Computed values

When LiMg4RhF12 [P2_1] is calculated with r2SCAN meta-GGA, the volume per atom is 11 A^3/atom.

We ran r²SCAN+U on LiVO3 [Pca21] and found that its net spin moment is 0.0 μB/atom.